DFT results

We ran r2SCAN on orthorhombic La4Pt7 (#21) and found that its reflectance dip wavelength is 620 nm and its reflectance R(λ_dip) is 41 %.
When monoclinic BaSr3Zr4O12 (#6) is calculated with r2SCAN, the hole effective mass along a direction 6° from [10−1] is 2.8 mₑ, the mh* (∥ b) is 3.3 mₑ and the hole effective mass along a direction 6° from [101] is 8.4 mₑ.
When orthorhombic Na3Ca2EuBiSb2 (#38) is calculated with r2SCAN+rVV10, the net magnetization is 0.31 T.
When tetragonal MgNi2Cu (#139) is calculated with r2SCAN, the formation energy from the elements is 0.00 eV per atom.